Simulation summary

orthorhombic Na3Eu(CO3)3 (space group Ama2) by r²SCAN => opposite-spin valence band edge below the VBM 0.36 eV, opposite-spin CBM relative to the overall CBM 3.99 eV
monoclinic Sr3CaU2N6 (space group C2/m) by r²SCAN => hole mass along the b-axis 29 m0
orthorhombic CsRuTeO6 (space group Imma) by r²SCAN => abs(m_spin) on Ru (SOC) 1.36 μB
trigonal Rb3Ag2CaBr9 (space group P-3m1) by r²SCAN+rVV10 => position of the reflectivity dip 500 nm, dip reflectance 0.0 %
monoclinic ScHf3Zr2N6 (space group C2/m) by r²SCAN => electron occupation of the 3d subshell per scandium atom 1.6, band center ε_3d − EF of occupied Sc states -4.25 eV, electron occupation of the 5d subshell per hafnium atom 2.3, band center ε_5d − EF of occupied Hf states -4.92 eV, electron occupation of the 4d subshell per zirconium atom 2.5, band center ε_4d − EF of occupied Zr states -4.09 eV
tetragonal Mg3NbRh4 (space group I4/mmm) by r²SCAN => shear modulus 78.7 GPa, Young's modulus E 202 GPa, transverse contraction ratio 0.28, calculated density 8.01 g/cc, inverse volume compressibility 154 GPa, universal anisotropy index A^U 0.04
IrZn (space group C2/m) by r²SCAN => free-carrier plasma energy without interband screening 4.78 eV, unscreened plasma energy (minimum over polarisation directions) 3.23 eV, energy of the lowest-lying plasmon 14.51 eV, fraction of incident sunlight absorbed by an opaque specimen 41 %, visible light transmittance of a 10 nm film 16 %, hyperbolic spectral bandwidth Δ(ħω) 0.00 eV
tetragonal BaGa2Al2 (space group I4/mmm) by r²SCAN => dNN(Ga–Al) 2.68 angstrom, dNN(Ba–Al) 3.53 angstrom
orthorhombic Pd2NiGa (space group Fmmm) by r²SCAN => elastic tensor component C44 49.1 GPa, elastic tensor component C55 80.8 GPa, elastic tensor component C66 82.3 GPa
tetragonal Cs4PaSe4 (space group I-42m) by HSE => theoretical Eg^dir 2.79 eV
orthorhombic Fr2MnSe2 (space group Ibam) by r²SCAN+rVV10 => average Bader volume per Fr atom 44.3 Å^3, average Bader volume per Mn atom 14.2 Å^3, average Bader volume per Se atom 41.1 Å^3
rhombohedral VMo6 (space group R-3m) by r²SCAN => shear modulus 118 GPa, Young's modulus E 308 GPa, transverse contraction ratio 0.30, calculated density 9.72 g/cc, inverse volume compressibility 263 GPa, universal anisotropy index A^U 0.33
Ba2CrTaSe6 (space group C2/m) by r²SCAN+rVV10 => theoretical band gap Eg 0.79 eV
monoclinic C2H7FeO8P (space group P21/c) by HSE => theoretical Eg^dir 4.07 eV
orthorhombic RbK2CaI5 (space group Immm) by r²SCAN+rVV10 shifted to the HSE06 gap => a-axis refractive index at 589 nm 1.81, refractive index n along [010] at λ = 589 nm 1.80, real part of the refractive index for E ∥ c at 589 nm 1.80
YNiGa3 (space group Pnma) by r²SCAN => ε″ (interband, 0.5 eV) 61, ε″ (interband, 0.75 eV) 46, ε″ (interband, 1 eV) 31, ε″ (interband, 1.25 eV) 27, ε″ (interband, 1.5 eV) 23, ε″ (interband, 2 eV) 20